Simulation summary

Within PBE+D3(BJ), a sheet of Si3GeC2O4 (C2) (2 layers) (remark: doubtful) is found to have an EA of 4.51 eV.